Calculated properties

- YAu4Zn3 (R-3m), (10-10) surface, 5.1 Å film: LDA vacuum work function 4.45 eV
- CdLi2Ge (No. 225), (110) surface, 9.0 Å thick film: LDA vacuum work function 3.68 eV
- RhNi2Al3 (P4/mmm), (101) surface, 13.8 Å film: TM vacuum work function 4.36 eV
- ordered Hf0.25Zr0.5Ti0.25N (No. 187), (11-20) surface, 4.6 Å thick film: HSE06 vacuum work function 3.64 eV